{"formula": "dimer-reconstructed Si(100)-(2×1) surface, each dimer atom capped by one H, after uptake of 1.7 HF nm⁻²", "case": "1.18 nm² surface cell", "xc": "r2SCAN+rVV10", "remark": "a rebuilt layer, which a real surface needn't reach", "no. of broken back bonds (whole cell)": 2}
{"formula": "pristine InP(110) after adsorption of 8.2 HCl/nm²", "case": "1.47 nm² surface cell", "xc": "r2SCAN+rVV10", "remark": "a rebuilt layer, which a real surface needn't reach", "no. of broken back bonds (whole cell)": 8}
{"formula": "a rearranged form of bare β-Ga2O3(010), after replacing 5.1 O per nm² by 2 F each", "case": "1.37 nm² cell", "xc": "r2SCAN+rVV10", "remark": "a rebuilt layer, which a real surface needn't reach", "no. of broken back bonds (whole cell)": 15}
{"formula": "Ni(110) surface carrying 8.8 adsorbed hydrogen atoms per nm², with no termination before adsorption", "case": "0.68 nm² surface cell", "xc": "r2SCAN+rVV10", "remark": "its electronic state is in doubt", "no. of broken back bonds (whole cell)": 0.0}